First-principles data

When the (010) surface of BaAu2PbO4 (C2/m) (9.5 Å film) is calculated with revPBE (remark: doubtful), the density of states within about 0.2 eV of the Fermi energy is 0.395 states/eV per atom. When Ge7C (No. 8) is calculated with PBE+D3, the density of states within about 0.2 eV of the Fermi energy is 0.072 states/eV per atom. When alpha-VSr2O4(001) (No. 139) (18.8 Å slab) is calculated with PBE, the density of states within about 0.2 eV of the Fermi energy is 0.343 states/eV per atom, the spin polarization ratio near the Fermi energy is 83.86 % and the max. atomic spin moment m_s is 0.613 μB. We ran PBEsol on CrB-type zirconium monosilicide(001) (13.1 Å slab) and found that its density of states within about 0.2 eV of the Fermi energy is 0.346 states/eV per atom. We ran LDA on Ti3CN2(010) (No. 71) (8.5 Å slab) and found that its density of states within about 0.2 eV of the Fermi energy is 0.310 states/eV per atom. We ran PBEsol on the (010) face of iron tetraboride (FeB4) (No. 58) (5.3 Å slab) (remark: doubtful) and found that its density of states within about 0.2 eV of the Fermi energy is 0.441 states/eV per atom and its max. atomic spin moment m_s is 0.496 μB. We ran PBE+D3(BJ) on a sheet of TiZrPTe2 (R3m) (1 layer) and found that its density of states within about 0.2 eV of the Fermi energy is 0.481 states/eV per atom. When a (0001) film of Ni (about 10 Å thick, with Co for the outermost Ni) is calculated with LDA, the density of states within about 0.2 eV of the Fermi energy is 1.406 states/eV per atom, the spin polarization ratio near the Fermi energy is -75.78 % and the max. atomic spin moment m_s is 1.712 μB. When the (0001) surface of Ti (P6/mmm) (7.5 Å film) is calculated with PBE, the density of states within about 0.2 eV of the Fermi energy is 1.523 states/eV per atom. We ran r2SCAN on the (10-10) face of zirconium nitride (ZrN) (No. 194) (11.0 Å slab) and found that its density of states within about 0.2 eV of the Fermi energy is 0.332 states/eV per atom. We ran AM05 on SiC (Ama2) and found that its density of states within about 0.2 eV of the Fermi energy is 0.190 states/eV per atom. We ran AM05 on PbGe (No. 156) and found that its density of states within about 0.2 eV of the Fermi energy is 0.398 states/eV per atom.